First-principles data

We ran DFT (PBEsol) on Th transport along the coincidence interface of Ir(111) with α-Al2O3(0001), Al-terminated (3:1 coincidence cell, rotation angle 30°, Al2O3 strained by -1.1% and -1.1%) (remark: the same calculation in r2SCAN missed its lab check; an idealized interface; the cell's two interfaces act on each other across the thin layer) and found that its relative energy of substitutional Th, referenced to the most stable Th state there is 0.67 eV and its energy of the Th_Ir–V_Ir pair relative to the most stable Th state there is 0.00 eV.